At the DFT (r2SCAN) level, Sb at the bcc Mo Σ17 (530)[001] symmetric tilt grain boundary (Mo substitutional site, 0.5 Å off the boundary plane, 1 solute/0.87 nm²) (remark: this method missed its lab check) shows an energy change on moving the solute from a substitutional site in bulk Mo to the segregation site of -0.49 eV.